First-principles data

[scalar-relativistic MP2] isolated neutral Tc–Ag diatomic system, lowest-lying state found, unrestricted orbitals (remark: less sure, as one determinant describes the pair poorly; unlike r2SCAN's): net number of unpaired spins (1.4 Å apart) = 0.00, net number of unpaired spins (2.4 Å apart) = 6
[scalar-relativistic CCSD(T)] an isolated pair of neutral Mg and Se atoms, lowest electronic state found, spin-unrestricted (remark: unlike r2SCAN's): net number of unpaired spins (0.3 Å apart) = 0.00
[scalar-relativistic r²SCAN] isolated neutral Br–Mo diatomic system, lowest-lying state found, unrestricted orbitals: net number of unpaired spins (1.4 Å apart) = 1, net number of unpaired spins (1.5 Å apart) = 5, net number of unpaired spins (1.6 Å apart) = 5, net number of unpaired spins (1.8 Å apart) = 5, net number of unpaired spins (2 Å apart) = 5, net number of unpaired spins (2.2 Å apart) = 5
[scalar-relativistic LDA] isolated neutral Cs–Re diatomic system, lowest-lying state found, unrestricted orbitals (remark: unlike r2SCAN's): net number of unpaired spins (0.7 Å apart) = 0.00, net number of unpaired spins (1.8 Å apart) = 2, net number of unpaired spins (2 Å apart) = 2, net number of unpaired spins (2.2 Å apart) = 2